First-principles data

1. Pt₂SnS₆ in C2/m, sulfur-site nitrogen, on the 4i (0.33, 0, 0.9) site: r²SCAN+rVV10 with HSE06 band edges no-phonon line energy for hole trapping by the defect in charge state -1 1.05 eV, lattice reorganization energy λ (h⁺ capture, initial q = -1) 0.34 eV, mean phonon energy Eph for capture of a hole by the -1 charge state 29 meV, lower bound on the electron–phonon coupling strength (Huang–Rhys S) for hole capture at defect charge -1 12.0, ΔEb (classical, nonradiative hole capture, q = -1) 0.36 eV, luminescence peak if a centre of charge -1 captures a hole radiatively 0.71 eV